DFT results

r2SCAN+rVV10 run on RbBiZn2Br8 in #148 finished: number of 4p electrons per rubidium atom in filled states = 6.0, band center ε_4p − E_VBM of occupied Rb states = -9.63 eV, number of 6s electrons per bismuth atom in filled states = 2.0, band center ε_6s − E_VBM of occupied Bi states = -9.93 eV, number of 6p electrons per bismuth atom in filled states = 2.0, number of 3d electrons per zinc atom in filled states = 10
r2SCAN shifted to the HSE06 gap run on CsNa2NpO5 in #71 finished: energy at which direct absorption first reaches 1 per micrometre = 3.39 eV, theoretical absorption onset energy minus bandgap = 0.44 eV, energy at which direct absorption first reaches 10 per micrometre = 4.11 eV, α at 589 nm (direct transitions only) = 0.00 per μm, ideal solar conversion efficiency of a 0.5 micron thick PV cell without phonon-assisted absorption = 1.1 %
r2SCAN meta-GGA run on Cu2Au3 in #139 finished: elastic stiffness constant C11 = 181 GPa, elastic stiffness constant C12 = 142 GPa, elastic stiffness constant C13 = 148 GPa, elastic stiffness constant C33 = 162 GPa, elastic stiffness constant C44 = 49.0 GPa, elastic stiffness constant C66 = 34.9 GPa
r2SCAN+U run on Ba2SrFe2O6 in #139 finished: average QTAIM atomic volume of Ba = 22.8 Å3, average QTAIM atomic volume of Sr = 15.7 Å3, average QTAIM atomic volume of Fe = 9.2 Å3, average QTAIM atomic volume of O = 14.1 Å3